Computed values

DFT-PBEsol gives trigonal ReVS2Se2 [P3m1, no. 156] an electronic density of states near the Fermi level (within about 0.2 eV) of 0.704 states/eV per atom. AM05 gives gamma-MoC [P-6m2] (on the lattice of MoN) an electronic density of states near the Fermi level (within about 0.2 eV) of 0.206 states/eV per atom and an average band velocity magnitude at EF of 5.651 10⁵ m/s.